ScInF6 (P2/c) was studied in r2SCAN+rVV10, averaged at 300 K, where its avg. m<sub>h</sub>* equals 10.57 m_e.

cesium titanium(IV) iodide (Fm-3m, no. 225) was studied in r2SCAN+rVV10, averaged at 300 K, where its avg. m<sub>h</sub>* equals 1.09 m_e.

TlSnF<sub>3</sub> (R3c, no. 161) was studied in r2SCAN, averaged at 300 K, where its avg. m<sub>h</sub>* equals 2.42 m_e.

Within r2SCAN+rVV10, averaged at 300 K, NaSbClF<sub>5</sub> (P1, no. 1) is found to have an avg. m<sub>h</sub>* of 12.09 m_e.

PbCu<sub>2</sub>SiS<sub>4</sub> (Pmn2<sub>1</sub>, no. 31) was studied in r2SCAN+rVV10, averaged at 300 K, where its avg. m<sub>h</sub>* equals 0.98 m_e.

Within r2SCAN+rVV10, averaged at 300 K, TlInF<sub>6</sub> (R-3, no. 148) is found to have an avg. m<sub>h</sub>* of 3.34 m_e.

HgCd<sub>2</sub>Cl<sub>6</sub> (C2/m, no. 12) was studied in r2SCAN+D4, averaged at 300 K, where its avg. m<sub>h</sub>* equals 2.59 m_e.

InAsO4 (Cmcm) was studied in r2SCAN+rVV10, averaged at 300 K, where its avg. m<sub>h</sub>* equals 1.91 m_e.